Simulation summary

Within HSE06-D3(BJ)//r2SCAN+rVV10, the reaction O-Zr(NEtMe)(OH)2* + H2O → O-Zr(OH)3* + HNEtMe (co-reactant's ligand exchange; following O-H* + Zr(NEtMe)4 → O-Zr(NEtMe)3* + HNEtMe and then O-Zr(NEtMe)3* + H2O → O-Zr(NEtMe)2(OH)* + HNEtMe and then O-Zr(NEtMe)2(OH)* + H2O → O-Zr(NEtMe)(OH)2* + HNEtMe; the grafted Zr is bonded to one O and one OH of the surface) on α-cristobalite SiO2(101) with a single-silanol surface concentration of 4.9 × 10¹⁴ cm⁻² (simulation cell of area 1.63 nm²) (remark: not checked against measurements) is found to have an initial-state adsorption energy ΔE_ads (negative if energetically favourable) of -0.60 eV, an energy of reaction ΔEr (reactants and products both separated) of -0.49 eV, an E(adsorbed products before desorption) − E(separated reactants) of -1.49 eV and an energy cost of releasing the product molecule from the surface into the gas phase of 1.00 eV.